First-principles data

Task: estimate the r²SCAN ΔSCF on r²SCAN+rVV10 geometries result for a Pt atom (in C9H15Pt; bonded to 8 C) of the adsorbed product of the step Pt(MeCp)Me3 → C9H15Pt* + H* (Pt(MeCp)Me3 dissociates at a C-H bond of the ring's methyl) on Ru(0001), with a quarter layer of O in hcp hollows (2×2) (coverage 0.99 per nm²) (remark: not checked against measurements; the product may have lower forms; less sure for a transition metal in a compound).
Answer: core-level Pt 4f7/2 binding-energy shift (relative to Pt bonded to 8 C in gaseous Pt(MeCp)Me3, after adding the adsorbate-free surface's work function) -0.36 eV, initial-state part of the Pt 4f7/2 shift (relative to Pt bonded to 8 C in gaseous Pt(MeCp)Me3, after adding the adsorbate-free surface's work function) 1.47 eV and final-state (screening) part of the Pt 4f7/2 shift (relative to Pt bonded to 8 C in gaseous Pt(MeCp)Me3, after adding the adsorbate-free surface's work function) -1.83 eV

Task: estimate the r²SCAN ΔSCF on r²SCAN+rVV10 geometries result for a Pt atom (bonded to 8 C) of intact adsorbed Pt(MeCp)Me3 on Ir(111) surface with a 1/4 ML (2×2) oxygen overlayer in fcc hollow sites (adsorption density 0.98 nm⁻²) (remark: not checked against measurements; less sure for a transition metal in a compound).
Answer: core-level Pt 4f7/2 binding-energy shift (relative to Pt bonded to 8 C in gaseous Pt(MeCp)Me3, after adding the adsorbate-free surface's work function) 0.13 eV, initial-state part of the Pt 4f7/2 shift (relative to Pt bonded to 8 C in gaseous Pt(MeCp)Me3, after adding the adsorbate-free surface's work function) 2.10 eV and final-state (screening) part of the Pt 4f7/2 shift (relative to Pt bonded to 8 C in gaseous Pt(MeCp)Me3, after adding the adsorbate-free surface's work function) -1.97 eV